Calculated properties

At the BEEF-vdW level, hexagonal HfTiZn$_4$Al$_2$ (No. 187) shows a volume of 16.6 Å³ per atom.
At the OFR2 level, tetragonal Ta$_3$Ni (No. 123) shows a density of states within about 0.2 eV of the Fermi level of 1.001 states/eV per atom and a mean Fermi velocity of 3.728 10⁵ m/s.